First-principles data

Within r2SCAN ΔSCF on r2SCAN+rVV10 geometries, a Cl atom (in Cl5Si2; bonded to Si, and to Zn of the surface) of reacted Si2Cl6 (split into Cl5Si2 (on O and Zn) and Cl (on Ga)) on bare amorphous InGaZnO4 (coverage 0.86 per nm²) (remark: its lab check passed, but had no case like this; one small patch, and a learned potential made the glass; other products may be lower) is found to have a Cl 2p3/2 core-electron binding energy (CEBE) from the adsorbate-free substrate's vacuum level on a scale anchored to one measured line of 206.38 eV.
Within rev-vdW-DF2, a single Cu adatom on bare wurtzite ZnO(10-10) (remark: the same calculation in r2SCAN+rVV10 missed its lab check on metal adatoms) is found to have an adatom binding energy relative to the free atom (negative = bound) of -1.789 eV.
Within PBEsol ΔSCF on HSE06 geometries, a Si atom (bonded to 3 O at 1.66 to 1.76 Å and 2 C at 2.02 to 2.12 Å; bonded to the added C; 1.2 Å into the amorphous SiO2 from the interface at the C face (000-1) of 4H-SiC) at interstitial C (charge 0; 0.4 Å into the amorphous SiO2 from the interface at the C face (000-1) of 4H-SiC) in a stack of SiO2 on the {0001} faces of 4H-SiC (structural model 3) (remark: atoms' shifts narrowly missed their lab check; one small model of the interface; a lower structure may be missing; the frozen core made Si's shifts 12% too large in test molecules; not converged with the cell's size) is found to have a defect-induced shift in the Si 2p binding energy of the same atom of -0.24 eV and an initial-state contribution to the Si 2p core-level shift relative to the same atom without the defect of 0.06 eV.
An In atom (with a share of the trapped electrons; neighbours O at 2.11, 2.14 and 2.15 Å; nearest metal Zn at 2.59 Å; 2.41 Å from the defect) at interstitial H (charge -1; as a hydroxyl; nearest metals In at 2.4 Å, Zn at 2.5 Å, Zn at 2.6 Å, Zn at 2.8 Å and Zn at 2.9 Å) in a-InZnO (In:Zn = 1:3) was studied in r²SCAN (remark: a learned potential made the glass; it may ionize in a larger cell; metals trap two of the electrons, and in HSE06 such forms are almost never as stable as charge +1; includes a lasting rearrangement of the glass), where its Δns in the atomic sphere relative to the same atom without the defect equals 0.20.
gaseous CrCl4 (name: chromium tetrachloride) was studied in ωB97M-V without VV10//ωB97X-D3(BJ), where its molecular dipole moment equals 0.00 D.
Y/Ta co-substituted Pca2₁ HfO2 (Y on 3.12% of cation sites, Ta on 3.12% of cation sites) (stress-free, one quasi-random Hf30YTaO64 cell, uniform polarization reversal with the polar and spacer layers swapping roles) was studied in r2SCAN+rVV10 (remark: not checked against measurements), where its energy of the switched state relative to the initial state, with the dopant sites unchanged equals 0.2 meV per formula unit and its c-axis spontaneous polarization, half the polarization change on switching equals 53.8 μC/cm².
gaseous RuO2(OH)2 (name: dihydroxodioxoruthenium) was studied in binary-encounter-Bethe (BEB) theory on Hartree-Fock orbitals with an ωB97M-V threshold (remark: not checked against measurements; its ionization threshold is unsure; Hartree-Fock's electronic state may differ from DFT's), where its electron-impact ionization rate constant (Maxwellian EEDF, Te = 2 eV) equals 7.2e-17 m³/s, its electron-impact ionization rate constant (Maxwellian EEDF, Te = 3 eV) equals 8e-16 m³/s, its electron-impact ionization rate constant (Maxwellian EEDF, Te = 5 eV) equals 7e-15 m³/s and its electron-impact ionization rate constant (Maxwellian EEDF, Te = 10 eV) equals 4.7e-14 m³/s.
An O atom (bonded to 2 In and 2 Zn at 2.02 to 2.15 Å) in amorphous InGaZnO_x (In/Ga/Zn molar ratio 2/1/1) (defect-free, quenched sample 5) was studied in r²SCAN (remark: such values missed their lab check; a learned potential made the glass), where its ¹⁷O C_Q equals 1.62 MHz and its EFG asymmetry parameter η equals 0.80.
wurtzite ZnO containing 4.17 at.% beryllium relative to total cations (stress-free, one quasi-random Zn46Be2O48 cell) was studied in r2SCAN+rVV10 (remark: this method missed its lab check), where its optical dielectric constant normal to the c-axis equals 4.27 and its extraordinary component of the high-frequency dielectric tensor, E ∥ c equals 4.35.
Within PBEsol ΔSCF on r2SCAN+rVV10 geometries, an O atom (in C4H10AlO4; bonded to C and Al; accepting an H bond from O) of the adsorbed product of the step O-AlMe(OiPr)* + O3 → O-Al(OiPr)(CH2-OOOH)* (earlier: AlMe2(OiPr) monomer binds at O-H and loses Me as CH4) on α-cristobalite SiO2(101) with 4.9 single silanols per nm² (coverage 0.61 per nm²) (remark: not checked against measurements; the product may have lower forms) is found to have an O 1s CLS vs. the central O of C–O–Al in gaseous Me2AlOiPr of 0.10 eV.
Within r2SCAN-D4//ωB97X-D3(BJ), the gas-phase dissociative electron attachment e⁻ + SeHF → SeH⁻ + F (remark: not checked against measurements) is found to have a 0 K thermochemical threshold energy of 1.14 eV.
the reaction Si2H6* → SiH3SiH2* + H* on Ru(0001) precovered with 11.8 O per nm² (1.02 nm² cell) was studied in rev-vdW-DF2 (remark: this method missed its lab check on clean surfaces' barriers; any barrier to entering the layer is left out), where its transition-state energy relative to the gas-phase reactant equals -0.48 eV.
A Zn atom (bonded to 4 O; 3.08 Å from the defect) at an O vacancy (charge +2; the missing O was bonded to 1 Ga and 3 Zn; nearest metals Ga at 2.1 Å, Zn at 2.2 Å, Zn at 2.4 Å, Zn at 3.1 Å and Zn at 3.1 Å) in amorphous Ga-Zn oxide (Ga:Zn = 1:2) was studied in r²SCAN (remark: such values missed their lab check; a learned potential made the glass), where its ⁶⁷Zn NQCC (C_Q) equals -24.3 MHz and its EFG asymmetry parameter η equals 0.67.
Within scalar-relativistic r2SCAN, an isolated neutral C–Fe atom pair (lowest electronic state found, spin-unrestricted) is found to have a mean-square total spin ⟨S²⟩ at a distance of 0.1 Å of 2.00, a mean-square total spin ⟨S²⟩ at a distance of 0.125 Å of 2.00, a mean-square total spin ⟨S²⟩ at a distance of 0.15 Å of 2.00, a mean-square total spin ⟨S²⟩ at a distance of 0.2 Å of 2.00, a mean-square total spin ⟨S²⟩ at a distance of 0.25 Å of 0.00 and a mean-square total spin ⟨S²⟩ at a distance of 0.3 Å of 0.00.
Within RPBE//rev-vdW-DF2, SiCl3CH3* dissociation to SiCl2CH3* + Cl* at the (110) surface of molybdenum (remark: the saddle is mainly another motion than the bond's breaking) is found to have a transition-state energy relative to the gas-phase reactant of 0.78 eV.
Within PBE0-D3(BJ)//ωB97X-D3(BJ), the gas-phase dissociative electron attachment e⁻ + HfCl2(OtBu) → HfCl2 + OtBu⁻ (remark: not checked against measurements) is found to have a 0 K thermochemical threshold energy of 3.68 eV.
lone Ta atom on a substrate-free pristine 1T-HfSe2 single layer was studied in rev-vdW-DF2 on r2SCAN+rVV10 geometries (remark: the same calculation in r2SCAN+rVV10 missed its lab check; may not be converged), where its binding strength at the deepest site, measured from the isolated atom (positive if bound) equals 5.20 eV and its transition-state energy for penetration relative to the free atom equals -3.90 eV.
Within HSE06, the (B(Ge)–Va(Si)) defect complex in zinc-blende Si0.5Ge0.5 (an ordered alloy, net spin 1 μB at charge 0 and 2 μB at charge -1) (remark: the spin is unsure) is found to have a configuration-coordinate difference ΔQ between the q = 0 and q = -1 equilibrium geometries of 3.44 amu^½ Å and a maximum ionic displacement between the 0 and -1 charge states of 0.20 Å.
Within r2SCAN-D4//ωB97X-D3(BJ), the dissociation of NbH3 into NbH2 and H in the gas phase (remark: not checked against measurements; a structure keeps a stray imaginary mode) is found to have a bond cleavage energy at 0 K of 2.67 eV.
Ir on Os's site at the I2 stacking fault on (0001) in Os [P63/mmc] was studied in RPBE on r2SCAN geometries (remark: not checked against measurements), where its E_seg at the site nearest the fault plane, negative for binding equals -0.179 eV.
the H2O(a) + I(a) → HI(a) + OH(a) step at the silicon-terminated (011) plane of the MnP-type phase of RhSi (indexed with b < a < c) was studied in optB88-vdW//rev-vdW-DF2 (remark: the same calculation in rev-vdW-DF2 missed its lab check; a lower minimum lies just before the saddle; the saddle is mainly another motion than the bond's breaking), where its Ea relative to separately adsorbed reactants equals 0.36 eV.
Within r2SCAN+rVV10, one Ta atom on free-standing monolayer 1H-WSe2 with a vacancy of one W and three of its Se neighbours (cut from the upper face) (where it lands from above) is found to have a Bader partial charge of tantalum of 1.23 e, a Hirshfeld magnetic moment of Ta of 0.09 μ_B, a total magnetic moment of 1 μ_B, a nearest-neighbor Ta–Se distance of 2.56 Å and a nearest-neighbor Ta–W distance of 2.69 Å.
Within B3LYP-D4/C-PCM with no outer waters, the aqueous [Fe(C2O4)(H2O)4]⁺ ion (octahedral, sextet, ligand bound by 2 carboxyl O; ligand, in any protonation state: oxalate) is found to have a shortest Fe–O(carboxyl) bond length of 1.952 Å, a d_max(Fe–O_carboxyl) of 1.974 Å, a shortest Fe–O(water) distance of 2.078 Å and a longest Fe–O(aqua) distance of 2.086 Å.
Within r2SCAN+rVV10, a single Mo adatom on freestanding graphene with one C vacancy, lattice expanded 4% in both in-plane directions (remark: this method missed its lab check) is found to have a binding strength at the deepest site, measured from the isolated atom (positive if bound) of 7.88 eV, a transition-state energy for penetration relative to the free atom of -5.24 eV, a most favourable site energy per Mo atom relative to bulk Mo of -1.89 eV, an ETS for penetration vs. bulk Mo of 0.75 eV, a relative energy of the deepest site (zero: adatom on pristine sheet) of -7.41 eV and a transition-state energy for passing through the sheet, relative to an adatom on the pristine sheet of -4.78 eV.
the (22-41) twin grain boundary in WC-structure MoP was studied in RPBE (remark: not checked against measurements), where its grain boundary energy equals 1.692 J m⁻².
Within r2SCAN-D4//ωB97X-D3(BJ), the reaction SeO2Cl2(g) + e⁻ → SeO2Cl⁺(g, rearranged) + Cl⁻(g) + e⁻ (remark: not checked against measurements) is found to have a 0 K thermochemical threshold energy of 8.26 eV.
Within r²SCAN, wurtzite AlN containing 41.7 at.% indium relative to total cations (stress-free, one quasi-random Al28In20N48 cell) (remark: not checked against measurements) is found to have an a-axis lattice parameter of 3.283 Å and a lattice parameter c of 5.298 Å.
Within PBEsol on HSE06 geometries, N(i) in diamond (carbon) (charge 0, spin 1/2, about C2v symmetry, nucleus: C with 4 C at 1.50 to 1.55 Å, 2.22 Å from the atom with the most spin, mean of 4 alike) is found to have a ¹³C Fermi contact term a of 35.2 MHz, a ¹³C anisotropic hyperfine parameter b (A∥ = a + 2b) of 3.67 MHz and an integrated spin magnetization in the atom's Voronoi volume of 0.032 electrons.
the Si-Si oxidation step for Si in NH3/H2O2/H2O solution (cluster model: SiH2(SiH3)-SiH3) (3 further explicit waters, etchant at 1 mol/L, its parts already together, multistep oxidation) was studied in r2SCAN-D4/SMD//B3LYP-D4 (remark: this method missed its lab check), where its Gibbs free energy of the reactant complex relative to the separated reactants at 25 °C equals 27.8 kJ/mol, its ΔG_TS1 referenced to the separate reactants (Si–O bond making and H transfer, T = 25 °C) equals 57.8 kJ/mol, its G_rel of the intermediate (adduct, 25 °C, separated reactants as reference) equals 51.6 kJ/mol, its ΔG(TS2) vs. separated reactants (Si–O forming, Si–Si and O–O breaking, 25 °C) equals 55.2 kJ/mol and its ΔG of the product complex vs. separated reactants (25 °C) equals -459.2 kJ/mol.
one Cr adatom on freestanding monolayer h-BN with a single V_B, in-plane lattice expanded by 2% biaxially was studied in RPBE on r2SCAN+rVV10 geometries (remark: not checked against measurements), where its penetration barrier through the sheet from the landing site equals 1.25 eV.
Within PBEsol on rescaled r2SCAN geometries, an unsupported Ø 0.45 nm nanowire with [110] axial orientation, made of cubic Ir (iridium) [Fm-3m] (3 atoms per repeat, 300 K, current along the wire) (remark: not checked against measurements; the relaxation wasn't fully converged; functionals differ widely on its moments) is found to have a ballistic conductance of 4.39 G₀, a ballistic conductance per unit cross-sectional area of 2.18 ×10¹⁵ S/m², a ballistic G/A as a fraction of the bulk value of 1.07, a conductivity ratio σ/σ_bulk assuming equal, constant relaxation times of 0.502 and a ratio of majority-spin to total ballistic conductance of 64 %.
Reacted SiMe3Cl (split into C3H9Si (on Al and N) and Cl (on Al)) on clean (10-10) surface of AlN (coverage 1.08 per nm²) was studied in r2SCAN on r2SCAN+rVV10 geometries (remark: other products may be lower), where its change in vacuum level on adsorption (after minus before) equals -0.14 eV.